Within TASK, near-interfacial oxygen vacancy in the HfO2/GaAs(110) system (0.0 Å into the GaAs from interface 1, the upper (110) face of GaAs against HfO2, site bonded to 1 Ga + 1 Hf) (remark: one site in one model; the same calculation in HSE06 missed its lab check) is found to have a defect transition level (0/-2) above EV of GaAs of 1.23 eV. an As vacancy with added F near the interface of Al2O3 on Ga-terminated GaAs(001) (1.7 Å into the GaAs from interface 1, the upper cation-terminated (001) face of GaAs against Al2O3) was studied in HISS (remark: one site in one model; one charge is only metastable; includes a wider rearrangement of the stack; its depth differs with its charge; the same calculation in HSE06 missed its lab check), where its defect transition level (+1/0) above EV of GaAs equals -0.07 eV and its defect transition level (0/-1) above EV of GaAs equals 1.93 eV.